Calculated properties

Compound & Space group & Method & Energy of mixing ΔE_mix (reference states: CdTe and HgTe, both in space group F-43m) [meV atom⁻¹] \\
\hline
ordered Cd0.5Hg0.5Te & P-4m2 & PET-OMat-S (machine-learned potential) & 5.218 \\